According to r²SCAN, an O atom (bonded to 2 In and 2 Zn; 2.77 Å from the defect) at an O vacancy (charge 0; the missing O was bonded to 1 In, 1 Ga and 1 Zn; nearest metals Ga at 1.4 Å, In at 1.8 Å, Zn at 2.5 Å, In at 3.5 Å and In at 3.5 Å) in amorphous oxide with a metal composition of In:Ga:Zn = 1:1:4 (remark: not checked against measurements; a learned potential made the glass; with the core hole its sign may differ) has an O 1s XPS binding energy shift (initial-state approximation) referenced to the mean of all O sites in the defect-free film of 0.45 eV and an O 1s binding energy shift in the initial-state approximation, relative to the same atom without the defect of 0.08 eV. At the r²SCAN with HSE06 band edges level, substitutional tungsten on the indium site (WIn) in ZnInGaO<sub>4</sub> (indium gallium zinc oxide) (#160) shows a ZPL energy for hole capture by the +2 charge state of 1.95 eV, a reorganization energy for hole capture by the q = +2 defect of 0.91 eV, a mean energy of the phonons coupled to hole capture by a centre of charge +2 of 70 meV, a lower-bound Huang-Rhys factor for capture of a hole by the defect with charge +2 of 12.9, a classical activation barrier to radiationless hole capture at a centre of charge +2 of 0.30 eV and a FWHM at 300 K of the luminescence from hole capture by a centre of charge +2 of 0.64 eV. At the HISS level, an O vacancy in amorphous Ga-Zn oxide (Ga:Zn = 1:2) (156-atom sample no. 1, Fermi level at the conduction band minimum, against ½O2) (remark: a learned potential made the glass; not checked against measurements) shows an E<sub>f</sub> + E<sub>m</sub> (lowest formation energy, long-range migration barrier), q = +2 of 5.48 eV. At the HSE06 on r²SCAN+rVV10 geometries level, planar-constrained hexagonal h-GaN doped with Hf on 12.5% of cation sites and charge-balanced by 4.17% cation vacancies (zero stress, one Ga<sub>40</sub>Hf<sub>6</sub>N<sub>48</sub> special quasirandom structure (SQS)) (remark: not checked against measurements) shows a valence band edge relative to the wurtzite VBM, with levels aligned at the anions of 0.07 eV and a conduction-band offset relative to the wurtzite phase, aligned at the anions of -0.02 eV. According to HSE, substitutional ruthenium on the gallium site (RuGa) in CuAu-I GaAlAs<sub>2</sub> (chemically ordered alloy) has a spectral width of the emission at T = 300 K (e⁻ capture, initial q = +1) of 0.24 eV. According to PBE0-D3(BJ)//ωB97X-D3(BJ), the gas-phase ion-pair dissociation e⁻ + SbH<sub>2</sub>(NH<sub>2</sub>) → SbH(NH<sub>2</sub>)⁺ + H⁻ + e⁻ (remark: not checked against measurements) has a reaction threshold energy from thermochemistry at 0 K of 9.30 eV. According to RPBE//rev-vdW-DF2, I2* on Si-terminated NiSi<sub>2</sub>(111) (remark: the same calculation in rev-vdW-DF2 missed its lab check on binding energies) has a harmonic free energy of adsorption at 10 Pa and 200 °C of 0.70 eV, a harmonic free energy of adsorption at 10 Pa and 300 °C of 0.93 eV and a harmonic free energy of adsorption at 10 Pa and 400 °C of 1.16 eV. At the r²SCAN+rVV10 level, the etch step (*O)2Si(OH)2 + HBr(g) → (*O)2SiBr(OH) + H2O(g) (HBr replacing OH) on α-quartz SiO<sub>2</sub>(0001) with 9.7 geminal OH groups per nm² (surface area of 1.44 nm² per cell) shows a bond distance of the new Si–Br bond in the final state of 2.22 Å.